We ran r2SCAN+rVV10 on triclinic Cs<sub>2</sub>HgZn<sub>2</sub>Br<sub>6</sub> (space group P-1) and found that its mean Bader charge (Cs) is 0.85 e, its mean Bader charge (Hg) is -0.01 e, its mean Bader charge (Zn) is 1.02 e and its mean Bader charge (Br) is -0.62 e.